DFT results

Crystal & System & Theory & Remark & Standard Gibbs energy difference (products − reactants) at 25 °C [kJ mol⁻¹] \\
\hline
aqueous conversion of [Hf(HPO4)(OH)3(H2O)2]⁻ (distorted octahedral, singlet, ligand bound by 1 phosphoryl O, protonated at phosphoryl O) to [Hf(HPO4)(OH)3(H2O)]⁻ (octahedral, singlet, ligand bound by 2 phosphoryl O, protonated at phosphoryl O) & balanced by liquid water; ligand, in any protonation state: phosphate & ωB97M-V/SMD//B3LYP-D4 with no outer waters & not checked against measurements & 2.8 \\